VNb2C2 (space group C2/c) by r2SCAN -> density 7.04 g/cm³, energy above competing phases 59 meV/atom, cohesive energy 7.14 eV/atom, states at Fermi level 0.52 per eV per atom
Sr3ZnNb2O9 (space group P-3m1) by r2SCAN -> density 5.63 g/cm³, energy above competing phases -6 meV/atom, cohesive energy 6.02 eV/atom [experimental value: density 5.667 g/cm³ (1:2 ordered hexagonal perovskite, theoretical density from lattice parameters)]
Mn3Ni12Sb (space group Im-3m) by r2SCAN -> density 8.91 g/cm³, energy above competing phases 11 meV/atom, cohesive energy 4.43 eV/atom, states at Fermi level 0.50 per eV per atom
RuIn20Bi11Se48 (space group P1) by r2SCAN+rVV10 -> density 6.19 g/cm³, energy above competing phases 126 meV/atom, cohesive energy 3.18 eV/atom, states at Fermi level 0.00 per eV per atom
BaAg2Te2 (space group Pnma) by r2SCAN+rVV10 -> density 6.81 g/cm³, energy above competing phases -23 meV/atom, cohesive energy 3.63 eV/atom
Sn2SrO3 (space group Pcca) by r2SCAN+rVV10 -> density 4.59 g/cm³, energy above competing phases 133 meV/atom, cohesive energy 4.87 eV/atom
Gd2Ni3Si (space group R-3m) by r2SCAN+rVV10 -> density 9.32 g/cm³, energy above competing phases 55 meV/atom, cohesive energy 5.21 eV/atom, states at Fermi level 0.59 per eV per atom
Nb2Bi2BaO9 (space group Cmc2_1) by r2SCAN -> density 7.31 g/cm³, energy above competing phases 0 meV/atom, cohesive energy 5.67 eV/atom
CuHfSiAs (space group P4/nmm) by r2SCAN+rVV10 -> density 9.12 g/cm³, energy above competing phases 2 meV/atom, cohesive energy 5.29 eV/atom, states at Fermi level 0.15 per eV per atom
AlCo2Y2 (space group Immm) by r2SCAN -> density 5.60 g/cm³, energy above competing phases 8 meV/atom, cohesive energy 4.53 eV/atom, states at Fermi level 0.42 per eV per atom
FeMnP2 (space group Pmc2_1) by r2SCAN -> density 6.06 g/cm³, energy above competing phases 4 meV/atom, cohesive energy 4.17 eV/atom, states at Fermi level 0.32 per eV per atom
ordered Mg2Sn0.0625Si0.9375 (space group Im-3m) by r2SCANh -> density 2.13 g/cm³, energy above competing phases 4 meV/atom
Ga2GeTe (space group I-42d) by r2SCAN+rVV10 -> density 5.39 g/cm³, energy above competing phases -15 meV/atom, cohesive energy 3.38 eV/atom
Co2BiO6 (space group P-31m) by PBEsol -> density 7.29 g/cm³, energy above competing phases -8 meV/atom, states at Fermi level 0.58 per eV per atom
Mo2MgLa4O12 (space group C2/m) by r2SCAN+U -> density 5.76 g/cm³, energy above competing phases 108 meV/atom
ordered Ga0.5Al0.5N (space group P3m1) by r2SCAN+rVV10 -> density 4.77 g/cm³, energy above competing phases 8 meV/atom, cohesive energy 5.28 eV/atom
ReZn7Hg24Se32 (space group I-42m) by r2SCAN+rVV10 -> density 7.59 g/cm³, energy above competing phases 70 meV/atom, cohesive energy 2.25 eV/atom, states at Fermi level 0.05 per eV per atom
Al2Ag2La (space group P4/nmm) by r2SCAN -> density 6.36 g/cm³, energy above competing phases 24 meV/atom, cohesive energy 3.75 eV/atom, states at Fermi level 0.60 per eV per atom
La2GeS (space group R-3m) by r2SCAN+rVV10 -> density 5.63 g/cm³, energy above competing phases 37 meV/atom, cohesive energy 5.62 eV/atom, states at Fermi level 0.23 per eV per atom
Cu32N (space group Pm-3m), no spin by r2SCAN -> density 9.05 g/cm³, cohesive energy 3.86 eV/atom, states at Fermi level 0.294 per eV per atom
Nb3AsTe3 (space group P6_3/m) by r2SCAN+rVV10 -> density 7.27 g/cm³, energy above competing phases -11 meV/atom, cohesive energy 5.05 eV/atom, states at Fermi level 0.33 per eV per atom
WNd63 (space group Fm-3m) by r2SCAN -> density 6.90 g/cm³, energy above competing phases 56 meV/atom, states at Fermi level 1.22 per eV per atom
ordered TaTe0.5S1.5 (space group Imm2) by r2SCAN -> density 7.05 g/cm³, energy above competing phases 47 meV/atom, cohesive energy 5.47 eV/atom, states at Fermi level 0.47 per eV per atom
CoPuSi2 (space group P2_1/m) by r2SCAN -> density 9.17 g/cm³, energy above competing phases 17 meV/atom, cohesive energy 4.97 eV/atom, states at Fermi level 0.66 per eV per atom
ZnMn4S8 (space group R-3m) by r2SCAN -> density 3.70 g/cm³, energy above competing phases 67 meV/atom, cohesive energy 3.72 eV/atom, states at Fermi level 0.21 per eV per atom
B1 MgO by r2SCAN -> density 3.63 g/cm³, energy above competing phases -1584 meV/atom, cohesive energy 5.26 eV/atom [experimental value: density 3.5 g/cm³ (pore-free), cohesive energy 998.5 kJ/mol (standard enthalpy of atomisation)]
Fe4Zr3Si4 (space group Immm) by r2SCAN+rVV10 -> density 6.29 g/cm³, energy above competing phases 17 meV/atom, cohesive energy 5.81 eV/atom, states at Fermi level 0.48 per eV per atom
ZnNdSbO (space group P4/nmm) by HSE06+D3 -> density 7.30 g/cm³, energy above competing phases -70 meV/atom
NbTiBiO6 (space group Pna2_1) by r2SCAN+rVV10 -> density 6.75 g/cm³, energy above competing phases 5 meV/atom, cohesive energy 6.17 eV/atom
Mo8Ga7MnO32 (space group Fmm2) by HSE06 -> density 5.97 g/cm³, energy above competing phases 82 meV/atom
PdY (space group Pm-3m) by r2SCAN -> density 7.58 g/cm³, energy above competing phases 34 meV/atom, cohesive energy 5.00 eV/atom, states at Fermi level 0.56 per eV per atom
marcasite FeTe2 (space group Pnnm) by r2SCAN+rVV10 -> density 8.23 g/cm³, cohesive energy 3.41 eV/atom [experimental value: density 8.07 g/cm³ (marcasite, from X-ray cell), cohesive energy 3.02 eV per atom (atomization enthalpy at 298 K, from formation enthalpy)]